Computed values

MnFe (Pm-3m, No. 221) was studied in r2SCAN, where its mean carrier speed at the Fermi energy equals 3.287 10⁵ m/s.

WMo (Fd-3m) was studied in LDA (VWN) (remark: doubtful), where its mean carrier speed at the Fermi energy equals 4.759 10⁵ m/s.

LaSc (P4/nmm, No. 129) was studied in PBEsol (remark: doubtful), where its mean carrier speed at the Fermi energy equals 2.042 10⁵ m/s.

NiHf2La (P4/mmm, No. 123) was studied in HISS+SOC (remark: doubtful), where its mean carrier speed at the Fermi energy equals 3.408 10⁵ m/s.

Within r2SCAN, Sn2AsTe (R-3m, No. 166) (remark: doubtful) is found to have a mean carrier speed at the Fermi energy of 7.070 10⁵ m/s.

Sc2PtAg (P4/mmm) was studied in TM, where its mean carrier speed at the Fermi energy equals 5.222 10⁵ m/s.

Al2BiSe (R-3m) was studied in PBEsol (remark: doubtful), where its mean carrier speed at the Fermi energy equals 9.346 10⁵ m/s.

Within AM05, IrNi3 (Pm-3m) (remark: doubtful) is found to have a mean carrier speed at the Fermi energy of 2.407 10⁵ m/s.